Calculations on a C atom (in C7H12HfNS; bonded to H, 2 C and Hf; one of 5 alike) of the adsorbed product of the step O-Hf(C5H5)(NMe2)2* + H2S → O-Hf(C5H5)(NMe2)(SH)* + HNMe2 (earlier: HfCp(NMe2)3 binds at O-H and loses NMe2 as HNMe2) on α-cristobalite SiO₂(101) surface with 4.9 single silanol groups per nm² (surface coverage 0.61 nm⁻²) with r2SCAN+rVV10 (remark: the product may have lower forms) yield a carbon–hydrogen bond length of 1.08 Å, a shortest C–C bond of 1.41 Å, a longest C–C bond length of 1.42 Å, a carbon–hafnium bond length of 2.52 Å and a height above the topmost non-hydrogen atom of the adsorbate-free surface of 3.7 Å. With r2SCAN+rVV10, we obtain for a C atom (bonded to 3 H and C; one of 4 alike) of intact adsorbed Hf(NEtMe)4 on bare monoclinic HfO2(-111) (coverage 0.76 per nm²) a carbon–hydrogen bond length of 1.09 Å, a bond distance R(C–C) of 1.53 Å and a height above the topmost non-hydrogen atom of the adsorbate-free surface of 5.0 Å. Calculations on a C atom (bonded to 3 H and Si; one of 2 alike) of intact adsorbed SiMe2(NMe2)2 on clean TiN(100) (surface coverage 0.86 nm⁻²) with r2SCAN+rVV10 yield a carbon–hydrogen bond length of 1.09 Å, a carbon–silicon bond length of 1.86 Å and a height above the topmost non-hydrogen atom of the adsorbate-free surface of 3.2 Å. Calculations on a C atom (in C5H5; bonded to H and 2 C, and to 2 Ru of the surface) of the adsorbed product of the step RuCp2 → Ru(C5H5)* + C5H5* on bare Ru(0001) slab (surface coverage 0.99 nm⁻²) with r2SCAN+rVV10 (remark: the product may have lower forms) yield a carbon–hydrogen bond length of 1.09 Å, a bond distance R(C–C) of 1.45 Å, a shortest C(adsorbate)–Ru(surface) bond length of 2.50 Å, a length of the longest bond from carbon to surface ruthenium of 2.53 Å and a height above the topmost non-hydrogen atom of the adsorbate-free surface of 2.1 Å. Calculations on a C atom (bonded to 3 H and C) of intact adsorbed EtOH on bare α-Al2O3(0001) (coverage 0.73 per nm²) with r2SCAN+rVV10 yield a carbon–hydrogen bond length of 1.09 Å, a bond distance R(C–C) of 1.50 Å and a height above the topmost non-hydrogen atom of the adsorbate-free surface of 3.0 Å. With r2SCAN+rVV10, we obtain for a C atom (in C2H6Al; bonded to 3 H and Al) of reacted AlMe2Cl (split into C2H6Al (on Mo) and Cl (on Mo)) on bare Mo(110) slab (surface coverage 0.89 nm⁻²) (remark: other products may be lower) a carbon–hydrogen bond length of 1.09 Å, a carbon–aluminum bond length of 1.96 Å and a height above the topmost non-hydrogen atom of the adsorbate-free surface of 3.9 Å.